PbGeS4 in Cmmm, no. 65 was studied in DFT (PBE), where its mean atomic volume equals 24 Å³/atom.